Simulation summary

According to optB86b-vdW, FrCsAt2 (P4/mmm) (-1.6% biaxial strain in the (001) plane) has a computed bandgap of 2.76 eV.
At the HSE level, Ge2STe (Cm) (+1% biaxial strain in the (001) plane) shows a computed smallest direct gap of 1.138 eV, a strain energy of 0.810 meV per atom and a direction-averaged in-plane stress σ_ip (positive for tension) of 0.518 GPa.
At the TASK level, In1 La1 Se2 (#31) shows a computed bandgap of 2.07 eV.
According to HSE, Cd3 Mg1 Te4 (#156) (+2% [1-100] uniaxial strain) (remark: without LO-TO splitting) has a highest phonon wavenumber at q = 0 (without LO–TO splitting) of 256 cm^-1.